Relaxed structures from a DFT study of interstitial C near the interface of nitrided SiO2 on the polar faces of 4H-SiC

They can include metastable forms and reference structures, such as a clean host or a free molecule. Learned potentials proposed many of the starting structures, and made any amorphous part.

A periodic cell (C167H6N26O124Si244, charge -1, net moment 1 μB), relaxed in HSE06:
567
Lattice="10.6704 11.089 0 -11.524 11.089 0 -0.4669 -0.38 26.8402" pbc="T T T"
C -3.545 11.798 0.581
C 7.574 11.798 0.553
C 3.286 7.295 0.703
C 0.2 7.955 0.696
C -9.488 13.165 0.727
C 2.855 18.389 0.716
C -0.224 19.039 0.698
C -0.964 2.948 0.829
C -4.767 6.523 0.786
C 1.602 13.167 0.755
C -1.396 14.035 0.83
C -5.189 17.613 0.757
C 1.215 5.069 0.89
N -2.727 8.794 0.92
N 8.376 8.792 0.911
N -5.694 9.572 0.902
N 5.408 9.574 0.895
N -0.555 10.978 0.929
N 10.547 10.976 0.922
C 0.786 16.155 0.891
N -1.853 5.831 1.041
N -8.646 10.255 0.968
N 2.45 10.258 0.978
N -6.518 12.472 0.957
N 4.581 12.474 0.953
N -4.43 14.702 1.002
N 6.668 14.705 1.003
N -7.329 15.38 1
N 3.768 15.381 1.007
N -2.277 16.916 1.034
Si -6.075 7.861 1.312
Si 5.025 7.861 1.301
Si 1.991 8.557 1.346
Si -1.053 9.295 1.319
Si -3.997 10.014 1.285
Si 7.106 10.015 1.272
Si -1.798 12.23 1.335
Si 9.307 12.23 1.33
Si -1.477 20.383 1.317
Si 0.769 3.342 1.447
Si 2.946 5.525 1.447
Si -3.054 7.084 1.428
Si -6.959 10.764 1.391
Si 4.139 10.765 1.387
Si -9.944 11.423 1.374
Si 1.15 11.422 1.383
Si -4.844 12.997 1.382
Si 6.259 12.997 1.367
Si -7.763 13.686 1.388
Si 3.334 13.686 1.393
Si 2.517 16.612 1.449
Si -3.479 18.17 1.418
Si 1.562 19.646 1.357
Si -2.322 4.143 1.458
Si -0.163 6.258 1.486
Si 0.336 14.43 1.455
Si -2.75 15.229 1.458
Si -5.682 15.874 1.454
Si 5.415 15.873 1.469
Si -0.59 17.344 1.488
C -6.108 7.778 3.222
C 4.992 7.778 3.213
C 1.991 8.5 3.243
C -0.973 9.242 3.228
C -3.971 10.033 3.209
C 7.13 10.035 3.2
C -1.842 12.227 3.235
C 9.259 12.227 3.231
C 1.562 19.592 3.25
C -1.398 20.333 3.226
C 0.748 3.339 3.312
C -2.266 4.092 3.321
C 2.883 5.569 3.313
C -0.121 6.293 3.336
C -3.122 7.062 3.3
C -6.957 10.738 3.274
C 4.143 10.738 3.27
C -9.945 11.475 3.264
C 1.15 11.472 3.27
C 6.286 12.948 3.258
C -4.816 12.951 3.268
C -7.811 13.686 3.28
C 3.288 13.685 3.283
C 0.317 14.429 3.317
C -2.694 15.182 3.322
C -5.669 15.924 3.319
C 5.428 15.92 3.329
C 2.454 16.659 3.315
C -0.549 17.381 3.337
C -3.548 18.151 3.292
Si 0.301 1.61 3.898
Si 2.454 3.835 3.929
Si -0.549 4.565 3.936
Si -3.541 5.333 3.939
Si 4.583 6.069 3.919
Si 1.59 6.791 3.921
Si -1.41 7.542 3.92
Si -4.401 8.302 3.878
Si 6.697 8.303 3.871
Si -7.39 9.01 3.883
Si 3.708 9.009 3.875
Si 0.721 9.742 3.885
Si -2.261 10.49 3.862
Si 8.838 10.491 3.858
Si -5.249 11.234 3.898
Si 5.851 11.233 3.892
Si -8.238 11.964 3.908
Si 2.86 11.962 3.907
Si -0.129 12.697 3.901
Si -3.118 13.446 3.908
Si 7.981 13.445 3.904
Si -6.098 14.185 3.915
Si 5.002 14.18 3.915
Si 2.027 14.923 3.929
Si -0.979 15.655 3.939
Si -3.969 16.423 3.936
Si 4.155 17.156 3.923
Si 1.162 17.881 3.924
Si -1.837 18.632 3.918
Si 0.294 20.834 3.887
C 0.301 1.609 5.788
C 2.449 3.836 5.809
C -0.548 4.569 5.812
C -3.54 5.325 5.815
C 4.581 6.066 5.803
C 1.588 6.792 5.807
C -1.411 7.538 5.802
C -4.404 8.284 5.782
C 6.694 8.285 5.778
C -7.388 9.006 5.786
C 3.71 9.005 5.78
C 0.726 9.736 5.78
C -2.263 10.48 5.764
C 8.836 10.481 5.762
C -5.249 11.229 5.795
C 5.85 11.228 5.789
C -8.234 11.965 5.799
C 2.863 11.963 5.796
C -0.128 12.697 5.788
C -3.113 13.442 5.796
C 7.986 13.44 5.793
C -6.092 14.186 5.801
C 5.007 14.182 5.799
C 2.021 14.925 5.808
C -0.977 15.661 5.814
C -3.968 16.417 5.814
C 4.153 17.154 5.806
C 1.16 17.882 5.81
C -1.838 18.629 5.802
C 0.3 20.828 5.782
Si 0.738 3.336 6.415
Si -2.263 4.084 6.412
Si 2.877 5.565 6.421
Si -0.127 6.304 6.414
Si -3.119 7.05 6.425
Si -6.104 7.785 6.426
Si 4.995 7.786 6.422
Si 2.008 8.513 6.426
Si -0.98 9.258 6.415
Si -3.97 9.999 6.413
Si 7.129 10 6.411
Si -6.957 10.731 6.422
Si 4.142 10.729 6.415
Si -9.942 11.461 6.406
Si 1.154 11.459 6.401
Si -1.835 12.199 6.399
Si 9.264 12.199 6.399
Si 6.282 12.948 6.422
Si -4.818 12.951 6.424
Si -7.795 13.691 6.42
Si 3.302 13.689 6.415
Si 0.309 14.425 6.413
Si -2.692 15.175 6.413
Si -5.672 15.915 6.43
Si 5.425 15.912 6.427
Si 2.449 16.654 6.422
Si -0.556 17.396 6.416
Si -3.546 18.142 6.425
Si 1.58 19.604 6.43
Si -1.406 20.349 6.417
C -1.405 1.101 8.275
C 0.74 3.335 8.293
C -2.268 4.087 8.281
C -5.249 4.819 8.312
C 2.881 5.562 8.297
C -0.131 6.306 8.286
C -3.117 7.042 8.313
C -6.105 7.776 8.313
C 4.994 7.777 8.311
C -9.091 8.512 8.326
C 2.007 8.509 8.319
C -0.979 9.257 8.304
C -3.971 9.993 8.303
C 7.129 9.993 8.302
C -6.957 10.727 8.316
C 4.141 10.725 8.309
C -9.937 11.453 8.284
C 1.157 11.451 8.276
C -1.835 12.191 8.273
C 6.281 12.949 8.307
C -4.817 12.951 8.31
C -7.788 13.692 8.296
C 3.308 13.691 8.289
C 0.31 14.425 8.29
C -2.697 15.178 8.282
C -5.675 15.911 8.316
C 2.452 16.651 8.297
C -0.56 17.399 8.29
C -3.542 18.134 8.315
C -1.403 20.349 8.309
Si -1.001 2.835 8.863
Si -3.965 3.59 8.935
Si 1.167 5.095 8.89
Si -1.826 5.803 8.931
Si -4.825 6.543 8.945
Si 0.293 8.018 8.947
Si -2.686 8.769 8.937
Si -5.677 9.492 8.949
Si 5.422 9.493 8.945
Si 2.431 10.233 8.949
Si -11.637 10.982 8.937
Si -0.543 10.98 8.93
Si -3.537 11.716 8.934
Si 7.562 11.716 8.934
Si -6.524 12.454 8.944
Si 4.572 12.453 8.935
Si -9.485 13.166 8.89
Si 1.609 13.165 8.881
Si -1.431 13.924 8.861
Si -4.392 14.68 8.939
Si 3.718 15.413 8.947
Si 0.737 16.184 8.887
Si -2.255 16.893 8.935
Si -5.25 17.636 8.947
Si -3.109 19.861 8.941
Si -7.808 7.278 8.959
Si 3.29 7.278 8.957
Si -8.665 10.235 8.96
Si -7.378 15.416 8.954
Si -0.133 19.11 8.955
C -1.006 2.83 10.708
C 1.172 5.104 10.748
C -9.472 13.152 10.748
C 1.62 13.151 10.735
C -1.438 13.919 10.704
C 0.738 16.194 10.743
C -3.958 3.593 10.825
C -1.82 5.796 10.827
C -4.824 6.536 10.837
C 0.28 8.011 10.848
C -2.686 8.771 10.823
C -5.684 9.476 10.845
C 5.417 9.48 10.841
C -11.627 10.989 10.84
C -0.537 10.984 10.828
C -3.535 11.716 10.826
C 7.565 11.719 10.827
C -6.527 12.453 10.836
C 4.567 12.451 10.825
C -4.383 14.683 10.83
C -2.25 16.886 10.834
C -5.246 17.633 10.841
C -3.105 19.866 10.832
C -7.817 7.265 10.861
C 3.282 7.267 10.86
C -8.669 10.227 10.868
C 2.424 10.225 10.852
C -7.373 15.417 10.86
C 3.72 15.412 10.851
C -0.145 19.104 10.861
Si 0.738 3.331 11.14
Si 0.306 14.419 11.13
Si -1.384 1.14 11.431
Si -2.227 4.058 11.425
Si -3.108 7.038 11.429
Si -3.979 9.992 11.449
Si 7.121 9.997 11.45
Si -1.813 12.227 11.425
Si -4.819 12.957 11.443
Si 6.272 12.958 11.434
Si -2.653 15.145 11.435
Si -3.53 18.135 11.435
Si -5.234 4.813 11.479
Si 2.847 5.54 11.496
Si -0.114 6.272 11.487
Si -6.111 7.742 11.495
Si 4.986 7.75 11.495
Si -9.109 8.492 11.486
Si 1.983 8.492 11.477
Si -0.983 9.27 11.462
Si -6.95 10.724 11.465
Si 4.14 10.721 11.451
Si -9.928 11.482 11.507
Si 1.162 11.478 11.488
Si -7.815 13.688 11.465
Si 3.277 13.683 11.454
Si -5.654 15.909 11.48
Si 2.416 16.624 11.483
Si -0.544 17.361 11.489
Si -1.402 20.367 11.477
C 0.742 3.323 12.863
C 0.308 14.411 12.851
C -1.364 1.166 13.325
C -2.188 4.039 13.329
C -3.102 7.04 13.286
C -3.988 9.997 13.328
C 7.111 10.005 13.332
C 4.136 10.706 13.332
C -1.793 12.251 13.315
C -4.832 12.968 13.31
C 6.255 12.966 13.3
C -2.612 15.127 13.347
C -3.52 18.146 13.298
C -5.196 4.815 13.393
C 2.829 5.504 13.434
C -0.116 6.245 13.436
C -6.13 7.706 13.416
C 4.966 7.722 13.417
C -9.123 8.482 13.368
C 1.96 8.484 13.35
C -0.996 9.292 13.357
C -6.947 10.71 13.353
C -7.829 13.702 13.371
C 3.259 13.691 13.357
C -5.608 15.92 13.391
C 2.392 16.58 13.409
C -0.55 17.336 13.44
C -1.407 20.4 13.386
C -9.923 11.504 13.496
C 1.16 11.498 13.456
Si 0.362 1.839 13.888
Si -2.69 2.353 13.902
Si 2.214 3.737 13.883
Si -0.371 4.38 13.883
Si -3.431 5.311 13.907
Si -1.423 7.558 13.947
Si -7.404 8.98 13.923
Si 3.666 8.983 13.923
Si -2.29 10.541 13.916
Si 8.804 10.552 13.938
Si 5.824 11.243 13.933
Si -0.066 12.917 13.869
Si -3.107 13.433 13.928
Si 1.783 14.812 13.867
Si -0.792 15.46 13.887
Si -3.844 16.413 13.914
Si -4.393 8.249 13.963
Si 6.7 8.261 13.965
Si 0.698 9.74 14.038
Si -5.25 11.244 13.955
Si -8.174 11.977 14.008
Si 2.899 11.964 13.979
Si -6.091 14.215 13.987
Si 4.988 14.2 13.995
Si -1.841 18.669 13.954
Si -6.558 5.937 14.054
Si 4.559 5.961 14.057
Si 1.576 6.748 14.098
Si -10.371 9.74 14.069
Si 1.149 17.818 14.075
C 0.73 3.3 15.176
C 0.315 14.365 15.161
H -4.378 8.248 15.441
H 6.722 8.258 15.445
O -2.715 2.193 15.536
O -3.114 5.389 15.508
O -7.598 8.959 15.544
O 3.433 8.976 15.531
O -2.523 10.725 15.538
O -3.512 16.526 15.52
N -1.61 7.724 15.646
O 8.546 10.742 15.568
O 3.194 12.03 15.598
O -7.845 12.063 15.625
O -3.105 13.259 15.564
O 4.58 5.675 15.694
N -5.182 11.498 15.698
N 5.867 11.489 15.674
N -6.12 14.195 15.743
O 4.052 16.697 15.681
N -1.998 18.851 15.67
N 0.667 9.457 15.762
N 4.919 14.157 15.755
N 1.245 17.891 15.85
N 0.323 20.51 15.812
N 1.655 6.844 15.871
Si -3.547 11.817 16.212
Si 7.486 11.852 16.166
H 0.303 14.332 16.248
H 0.709 3.278 16.263
Si -8.944 8.442 16.282
Si 2.068 8.526 16.309
Si 4.6 12.517 16.283
Si -6.425 12.555 16.288
Si -2.122 6.281 16.428
Si -2.445 17.357 16.403
O -1.059 16.501 16.625
O -0.716 5.478 16.74
Si -0.7 8.806 16.66
Si 4.481 15.52 16.748
Si -6.465 15.589 16.728
Si -1.025 19.851 16.699
Si 0.627 6.315 17.19
Si 0.243 17.341 17.169
O -5.14 5.162 17.744
O -2.972 6.629 17.716
O 0.121 7.789 17.664
O -1.585 9.561 17.735
O 7.501 11.996 17.738
O -5.335 16.266 17.684
O -0.374 18.752 17.71
O -8.489 8.416 17.808
O 2.567 8.733 17.808
O -3.493 11.908 17.786
O 3.363 14.893 17.798
O -7.542 15.036 17.843
O -3.12 17.699 17.791
O -1.715 20.777 17.833
O 4.406 12.531 17.891
O -6.578 12.614 17.898
Si -4.336 6.341 18.51
Si -4.514 17.377 18.513
O 1.188 5.75 18.618
O -5.184 7.716 18.637
O 6.244 7.702 18.624
O 0.764 16.753 18.61
Si 3.4 13.533 18.718
Si -7.479 13.682 18.742
O 0.316 0.683 18.792
O 0.101 10.824 18.83
O 1.933 12.862 18.866
O -8.967 13.092 18.918
Si 7.228 11.516 19.242
Si -1.477 21.6 19.2
Si -8.6 8.871 19.339
O -4.979 10.345 19.313
O 6.107 10.346 19.28
O -9.02 10.43 19.321
Si -3.698 11.366 19.294
Si 2.678 8.914 19.395
Si -1.122 9.719 19.387
Si -9.763 11.85 19.524
Si 1.299 11.55 19.605
O -1.67 8.034 19.683
Si 5.732 8.811 19.679
Si -5.527 8.87 19.722
O 2.494 10.461 19.791
O -2.391 10.651 19.833
O 8.619 10.916 19.754
O 4.171 8.568 19.859
O -4.035 16.815 19.941
O -3.88 5.857 19.97
Si 0.713 6.581 20.005
O -7.126 8.84 19.974
Si 0.286 17.479 20.026
C -1.124 6.864 20.054
O 1.663 7.895 20.104
O 6.979 12.857 20.091
O -1.346 17.289 20.143
O 1.029 18.944 20.074
O -3.907 12.727 20.16
O 4.004 13.769 20.201
O -6.866 13.868 20.214
O -0.785 20.963 20.559
Si -2.442 5.659 20.712
O -2.257 4.004 20.762
Si -2.671 16.568 20.779
O -0.363 9.598 20.919
O -2.515 14.95 20.924
O -4.875 8.477 21.142
O 6.404 8.481 21.104
O 0.818 11.938 21.12
O -10.039 11.993 21.125
Si -3.233 2.802 21.264
O 1.069 5.732 21.365
Si -3.519 13.74 21.359
O 0.797 16.783 21.402
Si -6.35 13.696 21.73
Si 4.615 13.684 21.692
Si -10.871 10.765 21.806
O -4.915 14.432 21.848
O 6.015 14.498 21.775
Si 0.192 10.671 21.945
O -3.448 10.403 22.229
O 7.663 10.491 22.158
O -6.063 12.162 22.172
O 4.978 12.175 22.171
O -2.939 17.217 22.226
O -2.641 6.063 22.265
O -2.507 1.947 22.454
Si -4.48 9.206 22.509
Si 6.697 9.249 22.476
O -2.858 12.911 22.585
O -0.546 0.237 22.704
O -7.482 14.225 22.743
O -9.867 9.979 22.807
O 3.527 14.218 22.752
O 1.344 10.023 22.888
Si 1.252 5.812 22.96
O -0.957 11.175 22.954
Si 8.563 11.548 22.964
Si 0.861 16.882 23.006
Si -2.524 11.403 23.082
O 5.376 9.828 23.199
O -5.772 9.823 23.259
O 1.86 4.398 23.435
O 7.408 8.2 23.438
Si -3.421 6.591 23.535
O 2.294 6.946 23.463
O -3.82 8.137 23.478
Si -6.23 11.332 23.547
Si 4.896 11.327 23.54
O 1.38 15.465 23.542
Si -3.777 17.723 23.487
O 1.906 18.016 23.478
O -4.745 5.682 23.733
O -5.127 16.847 23.668
O -0.115 6.105 23.762
O -0.527 17.218 23.755
O -7.793 11.322 23.877
Si 3.191 3.695 23.986
O 3.38 11.302 24.019
Si 2.732 14.758 24.034
Si -9.068 10.395 24.159
Si 2.085 10.389 24.255
O 8.269 11.2 24.541
O -2.919 11.086 24.642
O -6.536 7.331 24.741
O 4.561 7.336 24.675
O 4.192 4.711 24.75
Si 5.284 5.894 24.82
O -2.484 6.54 24.836
Si -8.129 7.547 24.815
Si 2.964 7.525 24.802
O -5.392 11.962 24.807
O 5.777 11.954 24.766
O 3.717 15.785 24.8
O -2.89 17.622 24.816
Si -5.85 5.865 24.871
O -8.562 9.079 24.923
O 2.559 9.052 25.006
O -8.895 13.68 25.037
Si -0.99 6.068 25.113
O -10.004 11.265 25.138
O 2.202 13.646 25.082
Si -1.403 17.14 25.112
O -0.049 2.2 25.237
O 1.127 11.236 25.232
O -0.48 13.256 25.255
O -2.824 2.41 25.388
O -3.259 13.457 25.393
O -1.12 4.497 25.52
Si -3.936 11.959 25.548
Si 7.218 11.98 25.511
O -1.546 15.562 25.492
Si 1.434 1.697 25.683
Si 1 12.765 25.723
Si -1.358 2.94 25.856
Si -1.794 14.003 25.851
O 2.544 6.693 26.144
O -0.305 7.157 26.144
O -0.734 18.232 26.148
O -5.433 16.978 26.215
O 2.08 17.835 26.157
O -5.022 5.858 26.251
H 0.788 4.697 26.641
H 0.356 15.776 26.642
